First-principles data

Crystal; Case; Theory; Remark; Result
reaction Al(CH3)(Cp)* → Al(Cp)* + CH3* on Al/Co-terminated CoAl(110); -; rev-vdW-DF2; -; "stretched Al-C bond length in the TS geometry (bond breaking) 2.47 Å; imaginary frequency of the transition state (magnitude, rigid slab) 158 cm^-1; total net Bader charge of the adsorbed species in the TS geometry -0.38 e; ZPE difference between transition state and initial state -0.04 eV"
the reaction Al(CH3)* + H* → Al* + CH4* on Al-terminated Al3Ta(110); -; rev-vdW-DF2; -; "stretched Al-C bond length in the TS geometry (bond breaking) 2.24 Å; length of the forming C-H bond in the transition state 1.43 Å; imaginary frequency of the transition state (magnitude, rigid slab) 1336 cm^-1; ZPE difference between transition state and initial state -0.01 eV"
the reaction Al(C2H5)3Cl* → Al(C2H5)2Cl* + C2H5* on Al/Sc-terminated Al3Sc(111); -; rev-vdW-DF2; -; "stretched Al-C bond length in the TS geometry (bond breaking) 2.29 Å; imaginary frequency of the transition state (magnitude, rigid slab) 308 cm^-1; total net Bader charge of the adsorbed species in the TS geometry -0.81 e; ZPE difference between transition state and initial state -0.04 eV"
elementary reaction Al(C2H5)3* → Al(C2H5)2* + C2H5* on the Al-terminated (001) surface of θ-phase CuAl2 with chlorine preadsorbed at 8.2 atoms/nm²; 1.46 nm² cell; rev-vdW-DF2; the surface itself rearranges; "stretched Al-C bond length in the TS geometry (bond breaking) 3.11 Å; imaginary frequency of the transition state (magnitude, rigid slab) 30 cm^-1; total net Bader charge of the adsorbed species in the TS geometry 0.18 e; ZPE difference between transition state and initial state 0.05 eV"
reaction AlCpCl2* → AlCl2* + (Cp)* on Al/Ir-terminated IrAl(110); -; rev-vdW-DF2; -; "stretched Al-C bond length in the TS geometry (bond breaking) 3.54 Å; imaginary frequency of the transition state (magnitude, rigid slab) 132 cm^-1; total net Bader charge of the adsorbed species in the TS geometry 0.03 e; ZPE difference between transition state and initial state -0.06 eV"
Al(C2H5)Cl2(ads) → AlCl2(ads) + C2H5(ads) on Al3Ti(110) with Al termination; -; rev-vdW-DF2; -; "stretched Al-C bond length in the TS geometry (bond breaking) 2.10 Å; imaginary frequency of the transition state (magnitude, rigid slab) 58 cm^-1; total net Bader charge of the adsorbed species in the TS geometry -1.14 e; ZPE difference between transition state and initial state -0.02 eV"